| Crystal | Space group | Method | Density of states within about 0.4 eV of the Fermi level [states/eV per atom] |
|---|---|---|---|
| SnTaGe₂ | P3m1 | HSE06 | 0.350 |